DFT results

Within r²SCAN+U, CoGeF8 (P21/c, No. 14) is found to have a calculated band gap of 1.15 eV.